We ran PBE+D3(BJ) on B3PAsSb (Cm) and found that its electron effective mass is 0.29 m₀.
We ran PET-OMat-S (machine-learned potential) on Mo3TiN4 (P-6m2) (+1.5% equibiaxial strain in (0001)) and found that its strain energy per atom is 8.519 meV/atom and its direction-averaged in-plane stress σ_ip (positive for tension) is 8.747 GPa.
We ran r2SCAN+D3(BJ) on ordered YSc0.5In0.5N2 (I-4m2) (+4.5% equibiaxial strain in (001)) and found that its theoretical E_g (direct) is 1.144 eV.
We ran DFT (LDA) on Bi2Tl (P6/mmm) and found that its compression modulus is 51 GPa.
Experimentally, GeTe (R3m) has a = 4.17, c = 10.66 Å (rhombohedral) and a density of 6.19 g/cm³ (298 K). We ran DFT-PBEsol on alpha-GeTe (R3m) and found that its a is 4.162 Å, its c-axis lattice parameter is 10.46 Å, its ρ is 6.359 g/cm³ and its mean nearest-neighbor separation is 2.834 Å.
We ran DFT-PBE on NiTa3Si4 (Pm) and found that its density of electronic states g(E) within roughly 0.2 eV on either side of the Fermi level is 0.434 states/eV per atom.
We ran PET-OMat-S+D3(BJ) (machine-learned potential) on Cd3ZnS3Se (R3m) (+0.8% biaxial strain in the (10-10) plane) (remark: without LO-TO splitting) and found that its highest Γ-point phonon frequency is 284 cm-1.
When PbAlCu6 (Pmm2) is calculated with PET-OMAD-S (machine-learned potential) (remark: without LO-TO splitting), the highest Γ-point phonon frequency is 301 cm-1.
We ran DFT-PBEsol on YIn2ScN4 (C2/m) (remark: doubtful) and found that its harmonic mean of the directional hole effective masses is 0.605 m₀.
We ran DFT-PBE on ordered Cd0.5Zn0.5SnO3 (R3) and found that its theoretical E_g (direct) is 1.318 eV.
When perovskite ZnKF3 (-0.75% [001] uniaxial strain) is calculated with DFT-PBE, the theoretical E_g (direct) is 5.256 eV.
We ran DFT-PBE on ZnLaSbO (P4/nmm) and found that its compression modulus is 59 GPa.
We ran PBE+D3(BJ) on Sn2GeSi (P-4m2) (-0.5% biaxial strain in the (001) plane) and found that its mean atomic volume is 28.1 Å^3/atom.
When Ag2SeP (R-3m) is calculated with DFT-PBEsol, the mean atomic volume is 18.3 Å^3/atom.
When TiVO4 (Pnc2) (-1.2% biaxial strain in the (100) plane) is calculated with DFT-PBEsol, the magnetic moment is 0.17 Bohr magnetons per atom.
We ran DFT-PBEsol on GeTi3O8 (P312) (-4.5% [0001] uniaxial strain) and found that its mean atomic volume is 22.8 Å^3/atom.